DFT results

Task: estimate the PET-OMat-S (machine-learned potential) result for ordered Sc₀.₆In₀.₄N (I4/mmm, #139) (under biaxial strain of -3% in the (001) plane).
Answer: E_strained − E_unstrained 25.46 meV per atom and average in-plane stress (tensile positive) -12.03 GPa